Computed values

compound, case, theory, result
"Si0.5Ge0.5(100)-(2×1):H, one H per dimer atom, with an added O areal density of 6.5 nm⁻²", "recoil ejection of O from the surface, surface-normal outward recoil, Er = 11.4 eV, O with 1 O-Ge / 1 O-Si bonds to the surface, 1.23 Å below the topmost atom, lateral cell 1.22 nm², 0 K, one trajectory", r²SCAN molecular dynamics, O height change z(4.67 fs) − z(0) 0.54 Å; O height change z(9.81 fs) − z(0) 1.07 Å; O height change z(14.9 fs) − z(0) 1.51 Å; O height change z(22.41 fs) − z(0) 2.03 Å; O height change z(31.24 fs) − z(0) 2.51 Å; O height change z(44.22 fs) − z(0) 3.01 Å
fluorinated cubic bixbyite Y2O3(111) with 3.1 bridging F/nm², "recoil ejection of O from the surface, O sitting 0.55 Å below the top atom, 3-fold coordinated to substrate Y, one run after a 10.79 eV kick straight out along the normal, lateral cell area 1.94 nm², 0 K", r²SCAN molecular dynamics, O height change z(48.38 fs) − z(0) 3.52 Å; O height change z(59.63 fs) − z(0) 4.04 Å; O height change z(71.72 fs) − z(0) 4.55 Å